| formula | space group | system | functional | remark | result |
|---|---|---|---|---|---|
| Cs5K4Au | I4/m | gap: HSE06 | r2SCAN, with independent particles | - | film RI at 193 nm 0.93; film extinction coefficient at 193 nm 0.13 |
| LiIn5S8 | F-43m | (100) surface | DFT-r2SCAN | may be polar | surface energy σ 0.42 J/m² |